First-principles data

SevenNet-l3i5 (machine-learned potential) predicts that AgCo4NiGa2 [R-3m] has a formation energy of 0.03 eV per atom.
DFT (LDA) gives GaSc$_3$Sb$_4$Se$_4$Te$_8$ [Pm] (remark: doubtful: it includes the strain energy of another functional's geometry) a formation energy of -0.57 eV per atom.
RPA@r2SCAN gives Ni$_3$TiSiGe [P-6m2] a formation energy of -0.18 eV per atom.
RPA@r2SCAN predicts that Cu$_5$Ta [P4/mmm] has a formation energy of 0.07 eV per atom.
rev-vdW-DF2 gives CuV [Pm-3m] a formation energy of 0.30 eV per atom.
hybrid DFT (HSE06) predicts that Cu$_5$TiAs [P4/mmm] (remark: doubtful: it includes the strain energy of another functional's geometry) has a formation energy of 0.17 eV per atom.
GAM predicts that Ba$_2$KO$_6$Br [R-3] has a formation energy of -1.10 eV per atom.
DFT (LDA) predicts that manganese thiogallate [P-3m1] (remark: not the ground state; doubtful: it includes the strain energy of another functional's geometry) has a formation energy of -0.73 eV per atom.
PET-OMat-S (machine-learned potential) gives TiNb2TaC4 [P2/m] a formation energy of -0.67 eV per atom.
hybrid DFT (HSE06) gives FeCoPd4 [P21/m] (remark: doubtful: it includes the strain energy of another functional's geometry) a formation energy of -0.32 eV per atom.
DFT (PBEsol) gives ordered Sn$_{0.2}$Ge$_{0.8}$S [C2/m] a formation energy of -0.32 eV per atom.
SOGGA predicts that A15 Mo3Sn [Pm-3n] has a formation energy of -0.03 eV per atom.
hybrid DFT (HSE06) gives Ca2YTe3 [P-3m1] a formation energy of -1.72 eV per atom.
PBEsol+SOC gives SnGe5Si2 [Pmm2] (remark: doubtful: it includes the strain energy of another functional's geometry) a formation energy of 0.05 eV per atom.
r2SCAN+rVV10+SOC predicts that CCl3F3Ge [C2/m] has a formation energy of -1.41 eV per atom.
DFT (PBEsol) predicts that Si3Bi4 [P-43m] has a formation energy of 0.31 eV per atom.
r2SCAN-L predicts that In$_4$CuAg$_2$ [C2/m] (remark: doubtful: it includes the strain energy of another functional's geometry) has a formation energy of -0.01 eV per atom.
DFT (r2SCAN) gives Cd$_5$ZnBe$_2$S$_8$ [C2] a formation energy of -0.90 eV per atom.
TM gives zirconium monogermanide [P6$_3$/mmc] a formation energy of -0.64 eV per atom.
DFT (LDA) predicts that NaClF6 [R-3m] has a formation energy of -1.39 eV per atom.
SevenNet-0 (machine-learned potential) gives SrRhH6 [R-3m] a formation energy of -0.34 eV per atom.
hybrid DFT (HSE06) gives AuPt$_3$Ce$_4$ [Pmm2] (remark: doubtful: it includes the strain energy of another functional's geometry) a formation energy of -1.45 eV per atom.
DFT (PBEsol) predicts that AgMg$_2$O$_6$Br [R3] (remark: doubtful: two programs disagree under PBEsol) has a formation energy of -0.95 eV per atom.
DFT (r2SCAN) gives In$_4$HgPd [Imma] a formation energy of -0.25 eV per atom.